Simulation summary

amorphous InGaZnO₄ (a-InGaZnO₄), O atom (of a hydroxyl; neighbours Ga at 2.08 Å (which has 5 O), Zn at 2.11 Å (4 O), In at 2.19 Å (5 O); H at 0.973 Å; 0.97 Å from the defect) at an O vacancy holding two H (charge +2; as one H on metal and a hydroxyl; the missing O was bonded to 2 In and 1 Ga; nearest metals Ga at 1.8 Å, In at 2.1 Å, In at 3.0 Å, Ga at 3.7 Å and Ga at 3.7 Å) by HSE06 ΔSCF on r²SCAN geometries (remark: a learned potential made the glass; without the cell's charged background, about 0.2 eV higher per unit of positive charge) → core-level O 1s binding-energy shift (relative to its element's mean in the defect-free film) 1.63 eV
Mo(110) slab with a p(2×1) array of O adatoms in threefold-coordinated hollows (½ monolayer), O atom (bonded to C) of intact adsorbed CO, surface coverage 0.89 nm⁻² by PBEsol ΔSCF on r²SCAN+rVV10 geometries → core-level O 1s binding energy (from the Fermi level, calibrated to one measured line) 531.42 eV
Ni₃Si (Pm3̄m, cubic), Siᵢ defect by DFT-PBEsol (remark: not checked against measurements; its lowest form is Si on Ni's site plus Ni interstitial) → effective formation energy (stoichiometric crystal at 300 °C) 4.24 eV, binding energy (positive if they attract) (Si on Ni's site and Ni interstitial) 0.52 eV
subsurface O_i in Al₃Ta(110) (Al termination), most stable subsurface site at depths of 2.15 to 4.3 Å, 1.4 O per nm² by r²SCAN+rVV10 on rescaled rev-vdW-DF2 geometries (remark: the same calculation in rev-vdW-DF2 missed its lab check on pure metals) → absorption energy (O taken from gaseous H2O minus H2, negative if exothermic) 0.67 eV, energy relative to O on the surface 2.33 eV
amorphous Ru₅₀Ta₅₀ with one added In atom, atom relaxed after insertion at the largest voids, unweighted mean over sites by DFT-r2SCAN (remark: a learned potential made the glass) → Bader charge of In (at the easiest hop's saddle) 0.00 e, Bader volume of In (at the easiest hop's saddle) 17.1 Å³, magnetic moment of In (at the easiest hop's saddle) 0.0 μB, distance from In to its nearest atom (at the easiest hop's saddle) 2.54 Å
gas-phase dissociative ionization e⁻ + MoCpH(CO)2 → MoCpH(CO)⁺ + CO + 2 e⁻ by ωB97M-V//ωB97X-D3(BJ) (remark: not checked against measurements; far from the other functionals; a ground state's spin is unsure) → thermochemical threshold energy at 0 K 8.57 eV
parallel bilayer of ZrSe2 on GaSe in AbbA AbC stacking, stacking written from the bottom layer up, anion sites capitalized, lattice mismatch fully accommodated by strain by rev-vdW-DF2 (remark: not checked against measurements) → electrostatic potential step (vacuum above minus below) -189.6 mV
Ge(100)-(2×1), with one H on each dimer atom, band of the skeletal bend at Ge bonded to three Ge and N (mixed with the torsion of CH3 bonded to N; motion of the slab's own bonds; one mode per cell) at the reacting site after the step Ge-H* + SiMe3(NMe2) → Ge-NMe2* + SiHMe3, 1.3 nm² cell by r²SCAN+rVV10 (remark: the product may have lower forms) → harmonic wavenumber 310 cm-1, harmonic wavenumber with D in place of H 282 cm-1
gas-phase dissociation WCl5(NEtMe) → WCl5 + NEtMe by B2GP-PLYP-D3(BJ)//ωB97X-D3(BJ) (remark: not checked against measurements) → bond dissociation energy at 0 K 2.56 eV
low quartz (SiO₂), Cᵢ defect, minimum-energy configuration at every charge state by DFT-HSE06 (remark: not checked against measurements) → change in formation energy at a hydrostatic volume change of -1.5% (charge -2, Fermi level at the valence band top) 17 meV, change in formation energy at a hydrostatic volume change of +1.5% (charge -2, Fermi level at the valence band top) -15 meV, change in formation energy at -2% biaxial strain in the (001) plane (charge -2, Fermi level at the valence band top) 128 meV, change in formation energy at +2% biaxial strain in the (001) plane (charge -2, Fermi level at the valence band top) -113 meV, change in formation energy at -1% strain under uniaxial stress along [100] in the most favourable orientation (charge -2, Fermi level at the valence band top) 1 meV, change in formation energy at +1% strain under uniaxial stress along [100] in the most favourable orientation (charge -2, Fermi level at the valence band top) -90 meV
Mo→Ru substitution (Mo in place of Ru) at the Σ3 (112)[11̄0] symmetric tilt GB in CsCl-structure RuAl, 0.87 nm² per solute atom by RPBE (remark: not checked against measurements) → segregation energy from a substitutional site in bulk RuAl (negative if bound) (most stable site) -0.63 eV
reaction CoCp(CO)2(g) + 4 SiH2I2(g) → CoSi2(s) + CpH(g) + 2 SiI4(g) + 2 CO(g) + 7/2 H2(g) by ωB97M-V with measured sublimation enthalpies and rev-vdW-DF2's formation energy of the solid (remark: this method missed its lab check) → reaction enthalpy at 298 K -1.71 eV
gas-phase dissociation TaF5(OMe2) → TaF5 + Me2O by B2GP-PLYP-D3(BJ)//ωB97X-D3(BJ) (remark: not checked against measurements) → bond dissociation energy at 0 K 1.19 eV
amorphous TiO2 with 4.1 OH per nm², reaction [C5H5N]H* + Ru(EtCp)2 → [C5H5N]Ru(EtCp)* + EtCpH (Ru(EtCp)2 = bis(ethylcyclopentadienyl)ruthenium) at a full inhibitor layer of pyridine (bound by pyridine + H* → C5H6N*; 1.4 per nm²), 1.46 nm² cell, gas at 10 Pa by transition-state theory on r²SCAN+rVV10 (remark: not checked against measurements; one patch of a glass that a learned potential made; the reference layer relaxed to a lower form; with estimated vibrations) → log10 of the net rate per site in s⁻¹, ignoring competing reactions (150 °C) -21.4, log10 of the net rate per site in s⁻¹, ignoring competing reactions (250 °C) -17.7, log10 of the net rate per site in s⁻¹, ignoring competing reactions (350 °C) -15.1
self-trapped hole center in the peroxide configuration (q = +2) in amorphous In-Ga-Zn oxide (10:1:1 cation ratio), located within a few Å of an O atom contributing to the VBM, whose bonds were originally 1.91 Å to Zn and 2.09 and 2.11 Å to In, εF at the CBM, relative to the defect-free host by HISS (remark: a learned potential made the glass; not checked against measurements, and a related check on crystals missed; one site in one model) → formation energy (charge +2) 3.09 eV
reaction C₂H₄* + O* → CH₂CH* + OH* on the Ir(111) surface by harmonic transition-state theory on optB88-vdW//rev-vdW-DF2 (remark: the same calculation in rev-vdW-DF2 missed its lab check on barriers) → log10 of the forward rate constant in s⁻¹ (200 °C, per site at unit coverages) 0.2, log10 of the forward rate constant in s⁻¹ (300 °C, per site at unit coverages) 2.4, log10 of the forward rate constant in s⁻¹ (400 °C, per site at unit coverages) 4.0, log10 of the backward rate constant in s⁻¹ (300 °C, per site at unit coverages) 3.8
bare cubic TaN(100), distorted, methoxo(methyl)bis(methylcyclopentadienyl)hafnium adsorbed, surface cell area 1.54 nm², p = 10 Pa by transition-state theory on r²SCAN+rVV10 (remark: not checked against measurements; a structure isn't fully relaxed; its electronic state is in doubt; the ideal slab's distortion is peculiar to this cell) → log10 of the equilibrium fractional coverage by the intact molecule, ignoring reactions (250 °C) 0.0
Rh (Fm3̄m, cubic), cleavage on the (100) plane, bulk interplanar distance at the cut d = 1.90 Å by DFT-r2SCAN → rigid separation energy (at a rigid opening of 0.15 Å) 0.169 J/m², rigid separation energy (at a rigid opening of 0.3 Å) 0.570 J/m², rigid separation energy (at a rigid opening of 0.45 Å) 1.084 J/m², rigid separation energy (at a rigid opening of 0.54 Å) 1.412 J/m², rigid separation energy (at a rigid opening of 0.6 Å) 1.631 J/m², rigid separation energy (at a rigid opening of 0.8 Å) 2.331 J/m²
InN (P6₃mc, hexagonal), inversion domain boundary of the type IDB* on (10-10), 2% biaxial compressive strain in the plane by HSE06 on r²SCAN geometries (remark: not checked against measurements) → fault energy 244 mJ/m²
non-crystalline In–Ga–Zn oxide with [In]:[Ga]:[Zn] = 4:1:1, In atom (neighbours O at 2.05, 2.09, 2.14 and 2.20 Å; H at 1.85 Å; nearest metal In at 3.08 Å; 1.85 Å from the defect) at interstitial H (charge -1; as H on metal; nearest metals In at 1.9 Å, In at 2.1 Å, In at 2.9 Å, In at 3.0 Å and Zn at 3.4 Å) by LAK on r²SCAN geometries (remark: such values missed their lab check, which had only other elements; a learned potential made the glass; usually not the lowest form at this charge) → quadrupole coupling C_Q of ¹¹⁵In 243 MHz, field-gradient asymmetry η 0.37
Sr₂Pd₂Al (Fdd2, orthorhombic), geometry optimized at the r²SCAN level, axis convention c < a < b by DFT-r2SCAN → mean Fermi velocity 3.70 ×10⁵ m/s
hydroxylated wurtzite ZnO(0001), with 5.6 bridging OH per nm², reaction OH* + EtSH → SEt* + H2O (surface group's replacement), 1.08 nm² cell by r²SCAN+rVV10 (remark: not checked against measurements; the polar slab has an unscreened field; the product isn't quite the equation's) → reaction energy (from the separated reactants to the separated products) -0.69 eV, reaction energy (from the separated reactants to the adsorbed products, before desorption) -1.76 eV, desorption energy of the gaseous product 1.07 eV
neutral Ca atom interacting with a neutral Cu atom in vacuum, lowest state found, E(AB) − E(A) − E(B) by scalar-relativistic r²SCAN (remark: not checked against measurements) → interaction energy (0.5 Å apart) 1080.0 eV, interaction energy (0.6 Å apart) 562.3 eV, interaction energy (0.7 Å apart) 310.6 eV, interaction energy (0.8 Å apart) 183.5 eV, interaction energy (0.9 Å apart) 113.8 eV, interaction energy (1 Å apart) 71.89 eV
AlN(0001) with H₂O on one quarter of the topmost Al atoms and OH on all the others, band of the Al-O stretch of OH bonded to Al (mixed with the motion of the slab's own bonds; 8 modes per cell), in-plane cell area of 1.0 nm² by r²SCAN+rVV10 (remark: the slab has an unscreened polarization field; noisy force constants) → harmonic wavenumber of the band's lowest mode 692 cm-1, harmonic wavenumber of the band's highest mode 739 cm-1
gas-phase reaction Y(tBu)3 → YH(tBu)2 + Me2C=CH2 by transition-state theory on CCSD(T)//PBE0-D3(BJ) (remark: not checked against measurements; the saddle lies below the separated products) → log10 of the high-pressure rate constant in s⁻¹ (200 °C) 6.8, log10 of the high-pressure rate constant in s⁻¹ (300 °C) 7.9, log10 of the high-pressure rate constant in s⁻¹ (400 °C) 8.7
adlayer of CoCp on Co/Si-terminated CoSi(100), in-plane cell area 1.17 nm² by optB88-vdW//rev-vdW-DF2 (remark: not checked against measurements) → mean formation energy per adsorbate (0.9 per nm², against Co(s), CH4(g) and H2(g)) 4.29 eV, mean formation energy per adsorbate (1.7 per nm², against Co(s), CH4(g) and H2(g)) 4.29 eV, mean formation energy per adsorbate (2.6 per nm², against Co(s), CH4(g) and H2(g)) 4.46 eV, mean formation energy per adsorbate (3.4 per nm², against Co(s), CH4(g) and H2(g)) 4.57 eV, mean formation energy per adsorbate (4.3 per nm², against Co(s), CH4(g) and H2(g)) 5.16 eV
amorphous In-Ga-Zn oxide (In:Ga:Zn = 5:1:3), O atom (bonded to 1 In, 1 Ga and 1 Zn; 3.73 Å from the defect) at interstitial H (charge -1; as a hydroxyl; nearest metals Zn at 2.4 Å, Zn at 2.5 Å, In at 2.5 Å, In at 2.9 Å and In at 3.3 Å) by DFT-r2SCAN (remark: not checked against measurements; a learned potential made the glass; it may ionize in a larger cell; metals trap two of the electrons, and in HSE06 such forms are almost never as stable as charge +1; includes a lasting rearrangement of the glass; without the cell's charged background, about 0.2 eV higher per unit of positive charge; with the core hole its sign may differ) → initial-state O 1s binding-energy shift (relative to its element's mean in the defect-free film) 0.49 eV, initial-state O 1s binding-energy shift (relative to the same atom without the defect) -0.19 eV
gaseous SnMeBr3, name: tribromo(methyl)tin by ωB97M-V//ωB97X-D3(BJ) → change in the cation's energy on relaxing from the neutral's geometry -0.83 eV, change in the anion's energy on relaxing from the neutral's geometry -1.33 eV
MgO, Hᵢ–F_O complex, charge 0, atom: F with 3 Mg at 1.89 Å, part of the defect by HSE06 ΔSCF on r²SCAN geometries (remark: such values missed their lab check, which had only other elements) → core-level F 1s binding-energy shift (relative to F on O's site at charge +1) -1.98 eV
4H-SiC (P63mc), F on C's site next to interstitial O, 4H polytype, charge 0, spin 1/2, on the quasi-cubic site of C, about Cs symmetry, nucleus: Si with 1 F at 1.77 Å and 3 C at 1.84 to 1.85 Å, with the most spin, mean of 2 alike by r²SCAN on HSE06 geometries (remark: probably depends on the cell's size) → net spin on the atom (in its Voronoi cell) 0.149 electrons
second transition state in the aqueous cleavage of the Si-H bond of Si(BH3⁻)(SiH3)(OH)-H (a cluster model of silicon with boron) by F⁻, 3 further explicit waters, etchant at 1 mol/L, associative path; at this point: Si-H breaks and 2 H transfers by ωB97M-V/SMD//B3LYP-D4 (remark: continuum solvation is poor at so high a charge) → Si-H Wiberg bond order (bond to the leaving group) 0.16, intrinsic atomic orbital charge on the central Si 1.17 e, intrinsic atomic orbital charge on the leaving H -0.48 e
amorphous Si₃N₄ with 4.3 NH₂ and 4.3 NH per 100 Å² of surface, tetrakis(dimethylamido)hafnium adsorbed on a full inhibitor layer of HCOOH (bound by HCOOH + NH2* → CHO2* + NH3; 4.3 per nm²), less one molecule per cell,, A = 1.16 nm² per cell by HSE06-D3(BJ)//r²SCAN+rVV10 (remark: not checked against measurements; one patch of a glass that a learned potential made; the slab has a lower form) → molecular adsorption energy (negative if bound) -1.12 eV